Relaxed structures from a DFT study of interstitial F at the metastable form of the coincidence interface of Si-terminated NiSi2(111) with N-terminated TiN(111)

They can include metastable forms and reference structures, such as a clean host or a free molecule. Learned potentials proposed many of the starting structures, and made any amorphous part.

A slab (FN48Ni36Si72Ti36), relaxed in r2SCAN with the first 45 atoms held:
193
Lattice="9.52 3.2978 0 -7.616 6.5957 0 0 0 37.06" pbc="T T F"
Ti 0.23 1.734 12.432
Ti 2.212 3.739 12.417
Ti -0.53 4.455 12.404
Ti -3.425 4.989 12.533
Ti -6.394 5.539 12.548
Ti -2.58 2.3 12.554
Ti 7.956 2.834 12.62
Ti 5.018 3.283 12.619
Ti 4.136 5.991 12.556
Ti 1.374 6.605 12.563
Ti -1.523 7.114 12.591
Ti -4.482 7.619 12.559
N 1.815 2.122 13.595
N -0.968 2.896 13.588
N 1.079 4.915 13.586
N 6.617 3.94 13.657
N -1.768 5.422 13.721
N 0.097 7.712 13.653
N -2.883 8.163 13.653
N 0.018 0.171 13.757
N -3.869 3.402 13.806
N 3.673 4.339 13.753
N -4.79 5.954 13.805
N 2.978 7.175 13.816
Si -5.063 4.414 14.689
Si 0.92 1.249 14.901
Si -1.271 4.122 14.89
Si 2.285 4.577 14.89
Si 6.45 4.294 15.331
Si 0.495 7.688 15.328
Si -3.096 7.839 15.33
Ni -3.22 3.271 15.869
Ni -4.995 6.576 15.873
Ni 2.54 6.683 15.871
Ni 0.652 3.313 16.087
Ni 8.339 3.252 16.106
Ni 4.474 3.402 16.109
Ni -1.339 6.583 16.13
Si -1.232 2.18 16.622
Si 2.574 2.246 16.631
Si 0.606 5.511 16.635
Si 6.363 2.216 16.683
Si -3.17 5.428 16.709
Si 4.391 5.565 16.71
Si 2.633 8.836 16.715
N 0.004 0.007 6.516
N 4.776 1.659 6.526
N 1.918 2.204 6.501
N -0.951 2.757 6.5
N -3.806 3.308 6.518
N 6.666 3.854 6.528
N 3.822 4.407 6.515
N 0.964 4.966 6.5
N -1.897 5.514 6.512
N -4.75 6.053 6.518
N 2.866 7.162 6.52
N 0.007 7.715 6.527
Ti 1.592 0.561 7.322
Ti -1.262 1.108 7.33
Ti 3.501 2.761 7.33
Ti 0.643 3.31 7.297
Ti -2.212 3.861 7.318
Ti -5.069 4.409 7.335
Ti 5.408 4.957 7.342
Ti 2.549 5.506 7.322
Ti -0.311 6.06 7.326
Ti -3.167 6.612 7.337
Ti 1.593 8.252 7.342
Ti 6.355 2.21 7.362
N 0.315 1.654 8.839
N 2.24 3.852 8.838
N -0.624 4.42 8.835
N -2.549 2.211 8.867
N 7.933 2.769 8.886
N 5.084 3.298 8.885
N -3.481 4.96 8.879
N -6.343 5.509 8.883
N 4.133 6.053 8.883
N 1.289 6.622 8.866
N -1.567 7.162 8.881
N -4.426 7.69 8.865
Ti 0.003 0.01 10.014
Ti 1.913 2.192 9.978
Ti -0.959 2.765 9.973
Ti -3.813 3.312 10.035
Ti 3.82 4.407 10.013
Ti 0.976 4.97 9.973
Ti -1.896 5.514 9.998
Ti -4.751 6.046 10.036
Ti 2.873 7.166 10.043
Ti 6.653 3.863 10.066
Ti 0.024 7.722 10.061
Ti -2.845 8.24 10.06
N 1.581 0.55 11.249
N 0.642 3.308 11.178
N -2.216 3.877 11.239
N 2.562 5.499 11.249
N 6.355 2.213 11.346
N 3.509 2.708 11.268
N -5.07 4.408 11.297
N 8.212 4.426 11.269
N 5.385 4.945 11.3
N -0.27 6.092 11.259
N -3.146 6.6 11.29
N 1.592 8.277 11.301
Si -3.191 3.293 18.176
Si -5.027 6.574 18.181
Si 2.566 6.642 18.176
Si 0.662 3.303 18.3
Si 8.323 3.31 18.315
Si 4.433 3.356 18.316
Si -1.27 6.552 18.33
Ni -1.287 2.222 19.028
Ni 2.578 2.161 19.032
Ni 6.362 2.206 19.017
Ni 0.694 5.529 19.032
Ni -3.176 5.458 19.08
Ni 4.436 5.548 19.085
Ni 2.598 8.801 19.079
Si 0.651 1.115 19.782
Si -1.233 4.411 19.791
Si 2.558 4.387 19.797
Si 6.347 4.414 19.791
Si -3.148 7.671 19.813
Si 0.666 7.712 19.799
Si -5.061 4.409 19.866
Si -1.251 2.212 21.355
Si 2.583 2.179 21.362
Si -3.163 5.479 21.385
Si 0.679 5.511 21.357
Si 4.459 5.524 21.389
Si -1.257 8.795 21.358
Si 2.573 8.79 21.382
Ni 0.663 1.104 22.108
Ni -1.223 4.421 22.124
Ni 2.571 4.379 22.137
Ni 6.365 4.405 22.119
Ni 0.643 7.704 22.134
Ni -5.067 4.412 22.21
Ni -3.141 7.667 22.16
Si -3.138 3.313 22.896
Si 0.657 3.29 22.898
Si 4.479 3.278 22.912
Si 8.278 3.306 22.88
Si 2.541 6.59 22.915
Si -5.061 6.61 22.969
Si -1.238 6.6 22.965
Si 6.377 4.402 24.446
Si 0.681 1.089 24.458
Si -5.067 4.414 24.52
Si -1.233 4.425 24.473
Si 2.57 4.367 24.481
Si -3.145 7.667 24.514
Si 0.649 7.691 24.475
Ni -3.133 3.327 25.186
Ni 0.654 3.268 25.201
Ni 4.505 3.267 25.218
Ni 8.297 3.306 25.169
Ni 2.527 6.577 25.219
Ni -5.068 6.604 25.32
Ni -1.232 6.599 25.323
Si 4.47 5.492 25.906
Si -1.291 2.205 26.005
Si 2.597 2.206 26.088
Si -3.162 5.518 26.102
Si 0.654 5.451 26.071
Si -1.204 8.801 26.106
Si 2.566 8.761 26.079
Si 8.362 3.334 27.433
Si 0.577 3.14 27.491
Si 4.549 3.295 27.609
Si -3.211 3.378 27.553
Si 2.484 6.533 27.616
Si -1.216 6.595 27.743
Si -5.159 6.672 27.844
Ni 4.451 5.524 28.087
Ni -1.482 2.216 28.288
Ni 0.648 5.314 28.34
Ni 2.667 2.338 28.37
Ni -3.187 5.549 28.386
Ni 2.483 8.649 28.373
Ni -1.117 8.842 28.43
Ni 0.597 1.175 28.807
Si -1.348 4.383 29.107
Si -3.111 7.753 29.117
Si 4.443 7.619 29.158
Si 2.715 4.524 29.26
Si 6.172 4.503 29.287
Si 0.653 7.506 29.28
Si 8.332 3.458 29.85
Si 0.747 3.2 29.959
Si 4.435 5.611 30.573
F 0.592 7.102 30.84

A slab (FN48Ni36Si72Ti36), relaxed in r2SCAN with the first 45 atoms held:
193
Lattice="9.52 3.2978 0 -7.616 6.5957 0 0 0 37.06" pbc="T T F"
Ti 0.23 1.734 12.432
Ti 2.212 3.739 12.417
Ti -0.53 4.455 12.404
Ti -3.425 4.989 12.533
Ti -6.394 5.539 12.548
Ti -2.58 2.3 12.554
Ti 7.956 2.834 12.62
Ti 5.018 3.283 12.619
Ti 4.136 5.991 12.556
Ti 1.374 6.605 12.563
Ti -1.523 7.114 12.591
Ti -4.482 7.619 12.559
N 1.815 2.122 13.595
N -0.968 2.896 13.588
N 1.079 4.915 13.586
N 6.617 3.94 13.657
N -1.768 5.422 13.721
N 0.097 7.712 13.653
N -2.883 8.163 13.653
N 0.018 0.171 13.757
N -3.869 3.402 13.806
N 3.673 4.339 13.753
N -4.79 5.954 13.805
N 2.978 7.175 13.816
Si -5.063 4.414 14.689
Si 0.92 1.249 14.901
Si -1.271 4.122 14.89
Si 2.285 4.577 14.89
Si 6.45 4.294 15.331
Si 0.495 7.688 15.328
Si -3.096 7.839 15.33
Ni -3.22 3.271 15.869
Ni -4.995 6.576 15.873
Ni 2.54 6.683 15.871
Ni 0.652 3.313 16.087
Ni 8.339 3.252 16.106
Ni 4.474 3.402 16.109
Ni -1.339 6.583 16.13
Si -1.232 2.18 16.622
Si 2.574 2.246 16.631
Si 0.606 5.511 16.635
Si 6.363 2.216 16.683
Si -3.17 5.428 16.709
Si 4.391 5.565 16.71
Si 2.633 8.836 16.715
N 0.004 0.007 6.516
N 4.776 1.659 6.526
N 1.918 2.204 6.501
N -0.951 2.757 6.5
N -3.806 3.308 6.518
N 6.666 3.854 6.528
N 3.822 4.407 6.515
N 0.964 4.966 6.5
N -1.897 5.514 6.512
N -4.75 6.053 6.518
N 2.866 7.162 6.52
N 0.007 7.715 6.526
Ti 1.592 0.561 7.322
Ti -1.262 1.108 7.33
Ti 3.501 2.761 7.33
Ti 0.643 3.31 7.297
Ti -2.212 3.861 7.318
Ti -5.069 4.409 7.335
Ti 5.408 4.957 7.342
Ti 2.549 5.506 7.322
Ti -0.311 6.059 7.326
Ti -3.167 6.612 7.337
Ti 1.592 8.252 7.342
Ti 6.355 2.21 7.362
N 0.315 1.654 8.839
N 2.24 3.852 8.838
N -0.625 4.42 8.835
N -2.549 2.211 8.867
N 7.933 2.769 8.886
N 5.084 3.298 8.885
N -3.481 4.96 8.879
N -6.343 5.509 8.883
N 4.133 6.053 8.883
N 1.288 6.622 8.866
N -1.567 7.162 8.881
N -4.426 7.69 8.865
Ti 0.004 0.01 10.014
Ti 1.914 2.192 9.978
Ti -0.959 2.765 9.973
Ti -3.813 3.312 10.034
Ti 3.82 4.407 10.013
Ti 0.976 4.97 9.973
Ti -1.896 5.514 9.998
Ti -4.752 6.046 10.036
Ti 2.873 7.166 10.043
Ti 6.653 3.863 10.066
Ti 0.024 7.722 10.061
Ti -2.845 8.24 10.059
N 1.581 0.55 11.249
N 0.642 3.308 11.178
N -2.216 3.877 11.238
N 2.562 5.499 11.249
N 6.355 2.213 11.346
N 3.509 2.709 11.267
N -5.07 4.408 11.297
N 8.212 4.426 11.269
N 5.385 4.946 11.3
N -0.27 6.092 11.258
N -3.146 6.6 11.29
N 1.592 8.277 11.3
Si -3.193 3.296 18.179
Si -5.028 6.575 18.18
Si 2.567 6.649 18.181
Si 0.655 3.309 18.302
Si 8.323 3.318 18.312
Si 4.426 3.356 18.316
Si -1.27 6.561 18.331
Ni -1.291 2.226 19.03
Ni 2.564 2.158 19.031
Ni 6.362 2.218 19.009
Ni 0.693 5.539 19.031
Ni -3.173 5.464 19.08
Ni 4.434 5.548 19.084
Ni 2.598 8.814 19.085
Si 0.639 1.123 19.805
Si -1.23 4.414 19.79
Si 2.553 4.386 19.789
Si 6.346 4.419 19.799
Si -3.147 7.684 19.798
Si 0.665 7.725 19.796
Si -5.062 4.414 19.854
Si -1.26 2.217 21.364
Si 2.567 2.176 21.361
Si 6.367 2.217 21.351
Si -3.158 5.489 21.384
Si 0.677 5.517 21.357
Si 4.457 5.521 21.388
Si 2.568 8.807 21.39
Ni -1.217 4.424 22.117
Ni 2.563 4.364 22.114
Ni 6.361 4.409 22.136
Ni -3.13 7.691 22.128
Ni 0.644 7.718 22.127
Ni 0.635 1.117 22.152
Ni -5.064 4.416 22.186
Si -3.133 3.323 22.891
Si 0.653 3.307 22.948
Si 4.473 3.289 22.922
Si 8.256 3.308 22.94
Si -5.051 6.628 22.917
Si -1.237 6.608 22.946
Si 2.54 6.582 22.871
Si 0.642 1.124 24.517
Si -5.066 4.427 24.49
Si -1.229 4.421 24.479
Si 2.556 4.364 24.469
Si 6.38 4.413 24.485
Si -3.123 7.707 24.483
Si 0.636 7.711 24.48
Ni 2.523 6.56 25.136
Ni -3.133 3.342 25.166
Ni 4.489 3.288 25.232
Ni -5.035 6.651 25.213
Ni 0.648 3.312 25.279
Ni 8.255 3.31 25.266
Ni -1.236 6.605 25.272
Si 4.467 5.523 25.909
Si 2.571 8.774 25.917
Si -3.162 5.526 26.048
Si -1.268 2.22 26.062
Si 2.563 2.24 26.08
Si 0.646 5.488 26.115
Si -1.232 8.798 26.137
Si -3.166 3.353 27.545
Si 2.507 6.531 27.515
Si 4.521 3.332 27.636
Si -5.084 6.695 27.614
Si -1.246 6.609 27.689
Si 0.613 3.237 27.783
Si 8.333 3.311 27.758
Ni 4.456 5.571 28.098
Ni 2.626 8.635 28.097
Ni -1.381 2.244 28.304
Ni -3.191 5.522 28.314
Ni 2.648 2.368 28.357
Ni 0.65 5.513 28.415
Ni -1.232 8.804 28.435
Ni 0.692 1.03 28.848
Si -1.3 4.406 29.073
Si 2.647 4.546 29.193
Si 6.28 4.466 29.175
Si -3.17 7.675 29.2
Si 0.755 7.746 29.205
Si -5.019 4.359 29.297
Si 2.325 1.177 30.369
Si 2.731 9.044 30.362
Si 4.492 5.494 30.509
F 2.264 1.943 31.768

A slab (FN48Ni36Si72Ti36), relaxed in r2SCAN with the first 45 atoms held:
193
Lattice="9.52 3.2978 0 -7.616 6.5957 0 0 0 37.06" pbc="T T F"
Ti 0.23 1.734 12.432
Ti 2.212 3.739 12.417
Ti -0.53 4.455 12.404
Ti -3.425 4.989 12.533
Ti -6.394 5.539 12.548
Ti -2.58 2.3 12.554
Ti 7.956 2.834 12.62
Ti 5.018 3.283 12.619
Ti 4.136 5.991 12.556
Ti 1.374 6.605 12.563
Ti -1.523 7.114 12.591
Ti -4.482 7.619 12.559
N 1.815 2.122 13.595
N -0.968 2.896 13.588
N 1.079 4.915 13.586
N 6.617 3.94 13.657
N -1.768 5.422 13.721
N 0.097 7.712 13.653
N -2.883 8.163 13.653
N 0.018 0.171 13.757
N -3.869 3.402 13.806
N 3.673 4.339 13.753
N -4.79 5.954 13.805
N 2.978 7.175 13.816
Si -5.063 4.414 14.689
Si 0.92 1.249 14.901
Si -1.271 4.122 14.89
Si 2.285 4.577 14.89
Si 6.45 4.294 15.331
Si 0.495 7.688 15.328
Si -3.096 7.839 15.33
Ni -3.22 3.271 15.869
Ni -4.995 6.576 15.873
Ni 2.54 6.683 15.871
Ni 0.652 3.313 16.087
Ni 8.339 3.252 16.106
Ni 4.474 3.402 16.109
Ni -1.339 6.583 16.13
Si -1.232 2.18 16.622
Si 2.574 2.246 16.631
Si 0.606 5.511 16.635
Si 6.363 2.216 16.683
Si -3.17 5.428 16.709
Si 4.391 5.565 16.71
Si 2.633 8.836 16.715
F 0.644 3.309 3.779
Ti 0.643 3.31 5.544
N 1.929 2.197 6.353
N -0.964 2.752 6.351
N 0.964 4.981 6.351
N 0.003 0 6.516
N 4.76 1.672 6.55
N -3.786 3.316 6.545
N 3.829 4.411 6.515
N -1.904 5.519 6.511
N -4.766 6.068 6.544
N 2.861 7.142 6.546
N 6.684 3.862 6.552
N 0.004 7.697 6.551
Ti 1.569 0.628 7.288
Ti -1.219 1.159 7.295
Ti 3.435 2.774 7.295
Ti -2.144 3.849 7.284
Ti 2.503 5.455 7.288
Ti -0.289 5.997 7.291
Ti 6.355 2.211 7.378
Ti -5.07 4.41 7.352
Ti 5.419 4.962 7.362
Ti -3.178 6.622 7.356
Ti 1.589 8.241 7.362
N 3.169 1.112 8.843
N -2.524 2.22 8.844
N 1.283 6.596 8.844
N 0.303 1.603 8.885
N 7.932 2.755 8.896
N 5.096 3.305 8.896
N 2.291 3.868 8.884
N -0.664 4.456 8.88
N -3.491 4.973 8.892
N 4.148 6.055 8.896
N -1.58 7.17 8.891
N 3.171 8.793 8.897
Ti 1.895 2.21 9.911
Ti -0.934 2.772 9.906
Ti 0.969 4.943 9.905
Ti -3.804 3.325 10.039
Ti 3.838 4.412 10.012
Ti -1.911 5.526 9.996
Ti -4.769 6.047 10.04
Ti 2.879 7.15 10.047
Ti 1.903 9.885 10.013
Ti 4.769 1.657 10.064
Ti 6.666 3.859 10.071
Ti 0.014 7.713 10.066
N 1.581 0.558 11.247
N 0.642 3.308 11.164
N -2.208 3.873 11.237
N 2.555 5.495 11.248
N -1.302 1.133 11.268
N 6.355 2.213 11.346
N 3.501 2.711 11.266
N -5.07 4.408 11.298
N 5.394 4.948 11.305
N -0.269 6.085 11.257
N -3.152 6.606 11.295
N 1.589 8.268 11.305
Si -3.193 3.297 18.177
Si -5.031 6.575 18.18
Si 2.565 6.648 18.179
Si 0.656 3.31 18.302
Si 8.323 3.318 18.314
Si 4.427 3.358 18.317
Si -1.276 6.563 18.331
Ni -1.29 2.227 19.032
Ni 2.567 2.157 19.029
Ni 6.362 2.22 19.013
Ni 0.686 5.542 19.03
Ni -3.179 5.465 19.08
Ni 4.435 5.552 19.083
Ni 2.595 8.808 19.088
Si 0.641 1.12 19.798
Si -1.238 4.417 19.792
Si 2.551 4.389 19.778
Si 6.345 4.422 19.801
Si -3.148 7.683 19.804
Si 0.661 7.724 19.805
Si -5.063 4.414 19.864
Si -1.263 2.218 21.363
Si 2.57 2.175 21.357
Si 6.362 2.221 21.357
Si -3.167 5.492 21.385
Si 0.668 5.526 21.354
Si 4.453 5.528 21.387
Si 2.566 8.803 21.393
Ni 0.641 1.113 22.139
Ni -1.23 4.429 22.12
Ni 2.557 4.371 22.095
Ni 6.356 4.418 22.14
Ni -3.131 7.689 22.14
Ni 0.635 7.724 22.146
Ni -5.068 4.418 22.205
Si -3.139 3.326 22.913
Si 0.647 3.308 22.905
Si 4.463 3.294 22.909
Si 8.257 3.321 22.933
Si -5.054 6.629 22.939
Si 2.534 6.581 22.875
Si -1.244 6.607 22.964
Si 2.553 4.368 24.439
Si 0.649 1.106 24.496
Si -5.071 4.43 24.513
Si -1.249 4.427 24.473
Si 6.37 4.418 24.484
Si -3.128 7.702 24.495
Si 0.629 7.719 24.492
Ni 2.509 6.552 25.145
Ni -3.138 3.344 25.208
Ni 0.642 3.301 25.214
Ni 4.473 3.3 25.213
Ni 8.259 3.325 25.262
Ni -5.04 6.649 25.254
Ni -1.241 6.6 25.31
Si 4.451 5.523 25.923
Si 2.562 8.772 25.921
Si -1.284 2.212 26.057
Si 2.577 2.232 26.082
Si 6.378 2.223 26.09
Si -3.173 5.537 26.118
Si 0.643 5.487 26.096
Si 0.6 3.238 27.499
Si 2.48 6.528 27.532
Si -3.183 3.389 27.586
Si 4.503 3.361 27.598
Si -1.251 6.615 27.72
Si -5.113 6.743 27.741
Si 8.351 3.349 27.773
Ni 4.443 5.595 28.115
Ni 2.618 8.646 28.101
Ni -1.376 2.299 28.322
Ni 6.397 2.243 28.365
Ni 2.625 2.397 28.363
Ni 0.644 5.43 28.423
Ni -3.217 5.565 28.417
Ni 0.649 1.059 28.903
Si -1.352 4.449 29.136
Si -3.155 7.79 29.092
Si 6.261 4.493 29.157
Si 0.719 7.721 29.188
Si -5.065 4.393 29.326
Si 2.692 4.558 29.286
Si 0.676 3.121 29.96
Si 2.484 9.065 30.339
Si 4.506 5.548 30.547
